According to r²SCAN, Rb2ThRe2N6 (C2/m) has a valence-band separation Ev1 − Ev2 of 0.26 eV.
According to HSE06, LuAl3C3 (P63/mmc) has a calculated min. direct gap of 2.01 eV and a calculated electronic band gap Eg with SOC included of 0.70 eV.
According to r2SCAN+U, TlW2MoO8 (P-3m1) has an electric field gradient (EFG) Vzz at thallium nuclei of -9.34 ×10²¹ V/m², an EFG asymmetry parameter η at the Tl site of 0.01, an electric field gradient (EFG) Vzz at tungsten nuclei of 0.85 ×10²¹ V/m², an EFG asymmetry parameter η at the W site of 0.90, an electric field gradient (EFG) Vzz at molybdenum nuclei of -0.72 ×10²¹ V/m² and an EFG asymmetry parameter η at the Mo site of 0.31.
At the r²SCAN level, CrFe3Rh4 (P4/mmm) shows an average Bader charge of Cr of 0.91 e, an average Bader charge of Fe of 0.67 e and an average Bader charge of Rh of -0.73 e.
According to HSE06, WMo2Cl12 (P-31m) has a calculated min. direct gap of 1.59 eV.
According to r2SCAN+rVV10, Hg4CdS5 (P3m1) has a modulus of elasticity in shear of 13.7 GPa, a Young's modulus E of 38.2 GPa, a Poisson's ratio ν of 0.40, a D_calc of 7.00 g/cm^3, a bulk modulus of 61.8 GPa and an elastic anisotropy (universal index) of 0.31.
According to r2SCAN+rVV10, yttrium bismuthide (P63/mmc) has an Y 4d orbital occupancy per atom of 1.9, a Bi 6s orbital occupancy per atom of 1.6, a band center ε_6s − EF of occupied Bi states of -10.80 eV, a Bi 6p orbital occupancy per atom of 3.9 and a band center ε_6p − EF of occupied Bi states of -2.28 eV.
According to r²SCAN, ordered TiPdAgIn0.5Al0.5 (P-4m2) has a Ti 3d orbital occupancy per atom of 2.8, a band center ε_3d − EF of occupied Ti states of -1.80 eV, a Pd 4d orbital occupancy per atom of 9.3, a band center ε_4d − EF of occupied Pd states of -3.61 eV, an Ag 4d orbital occupancy per atom of 9.7 and a band center ε_4d − EF of occupied Ag states of -5.71 eV.
At the r²SCAN level, SrCaPd (P21/c) shows an electric field gradient (EFG) Vzz at strontium nuclei of -6.00 ×10²¹ V/m², an EFG asymmetry parameter η at the Sr site of 0.47, a Sr NQCC (absolute value) of 44.2 MHz, a maximum strontium nuclear quadrupole resonance (NQR) frequency of 7.24 MHz, an electric field gradient (EFG) Vzz at calcium nuclei of 2.54 ×10²¹ V/m² and an EFG asymmetry parameter η at the Ca site of 0.42.
At the r²SCAN level, La3RuCu (C2/m) shows a reflectivity for light of wavelength 450 nm of 57 %, a reflectivity for light of wavelength 550 nm of 59 %, a reflectivity for light of wavelength 633 nm of 58 % and a reflectivity for light of wavelength 650 nm of 58 %.
According to r²SCAN, Ba2AuZn7 (P-4m2) has a formation energy from the elements of -0.27 eV atom⁻¹.
At the r²SCAN level, Ti2CuBi3 (P-4m2) shows a Fermi-level DOS projected onto Ti 3d orbitals (per eV per Ti atom) of 1.37, a Fermi-level DOS projected onto Cu 3d orbitals (per eV per Cu atom) of 0.15, a Fermi-level DOS projected onto Bi 6s orbitals (per eV per Bi atom) of 0.009 and a Fermi-level DOS projected onto Bi 6p orbitals (per eV per Bi atom) of 0.27.